Calculations on an extra B atom in amorphous TaN (in one cell, at the most stable site, with nearby atoms Ta 2.13, Ta 2.14, Ta 2.20, Ta 2.27, Ta 2.31, Ta 2.42 Å away) with DFT-r2SCAN (remark: a most stable site has a host atom moved to another place, and a lower one may have been missed; a learned potential made the glass) yield a vibrational frequency ν_min of B (lowest of 3 modes, fixed host) of 540 1/cm, a median of the three boron vibration frequencies in the frozen-host approximation of 706 1/cm and a highest of the three normal-mode frequencies of boron in a rigid host of 846 1/cm.